Computed values

crystal, space group, system, theory, remark, smallest-magnitude principal value of the ¹⁷⁷Hf hyperfine tensor [MHz], hafnium-177 hyperfine interaction tensor eigenvalue with the middle absolute value [MHz], hafnium-177 hyperfine interaction tensor eigenvalue farthest from zero [MHz]
monoclinic HfO2, P21/c, "Al on Hf's site next to interstitial H, charge -1, spin 1/2, about C1 symmetry, nucleus: Hf with 7 O at 2.05 to 2.24 Å, 3.43 Å from the atom with the most spin", HSE06, "hardly checked against measurements for such a metal; this charge is never the stable one; the orbital term is left out, and may be large; the isotropic part lacks core polarization", 18.2, 21.0, 21.4